CsCl-type CoTi / DFT (LDA) (remark: doubtful) / V/N 12.2 Å^3/atom
GaInSc$_{2}$N$_{4}$ [Cmmm], biaxial ε$_{∥}$ = +2.4%, (100) plane / DFT (LDA) (remark: doubtful: the gap is so narrow that the bands may be crossed or inverted) / computed lowest direct bandgap 0.117 eV